Computed values

crystal & space group & theory & net magnetic moment [μB/atom] \\
\hline
NbMo2F9 & P-3m1 & r²SCAN+U & 0.00 \\